Simulation summary

[PBE+D3] In₄Al₂P₃As₃ [Cm] (remark: doubtful: it includes the strain energy of another functional's geometry): ΔHf = -0.3 eV/atom